DFT results

Task: estimate the RPBE result for a Si dangling bond (backed by three Si, a centre of the Pb family) near the interface of (001) silicon with a Si2N2O overlayer (0.8 Å into the Si from interface 1, total charge 0, reaction: Si• + H2 → Si-H + H) (remark: one path at one site in one model; the released atom ends up bonded, not free; an end point may not be fully relaxed; the same calculation in HSE06 missed its lab check).
Answer: reaction energy for infinitely separated reactants and products 1.58 eV